DFT results

Compound & Symmetry & Functional & Electron band mass [mₑ] \\
\hline
trigonal MgCd$_5$SeTe$_5$ & P3m1 & r²SCAN & 0.11 \\